- HfNiAl (No. 189), Fe-on-Ni substitution (6-fold site), substituted fraction x = 1/9: WC average DOS within approximately ±0.4 eV of the Fermi level 0.549 states/eV per atom
- TiPd₂ (No. 139), Cd-on-Ti substitution, 11.1% Cd doping: DFT (LDA) average DOS within approximately ±0.4 eV of the Fermi level 0.650 states/eV per atom
- FeSi-type PdAl, Fe-on-Al substitution, substituted fraction x = 1/16: HSEsol average DOS within approximately ±0.4 eV of the Fermi level 0.232 states/eV per atom, spin polarization ratio near the Fermi energy 10.11 %, total magnetic moment per cell 4.116 Bohr magnetons, maximum local spin moment 3.743 Bohr magnetons
- δ-Pd₂Al₃, Hf-on-Al substitution (6-fold site), substituted fraction x = 1/27: DFT-PBEsol average DOS within approximately ±0.4 eV of the Fermi level 0.244 states/eV per atom
- TaIrCu3Ni (R3m): hybrid DFT (HSE06) average DOS within approximately ±0.4 eV of the Fermi level 0.408 states/eV per atom, Voigt–Reuss–Hill shear modulus 86.80 GPa, Young's modulus E in the Hill approximation 231.3 GPa, highest Γ-point phonon frequency of the simulation cell 406.8 1/cm, E_mix (ref. TaIrCu₄ and TaIrNi₄, both F-43m) 28.43 meV/atom, Hill-averaged Poisson ratio 0.332
- tantalum carbosulfide (No. 12): rVV10 average DOS within approximately ±0.4 eV of the Fermi level 0.266 states/eV per atom
- Nb₂WMo₂S₁₀ (No. 8): r2SCAN+D3(BJ) average DOS within approximately ±0.4 eV of the Fermi level 0.348 states/eV per atom
- Pb₂CuO₃ (No. 71): AM05 average DOS within approximately ±0.4 eV of the Fermi level 0.170 states/eV per atom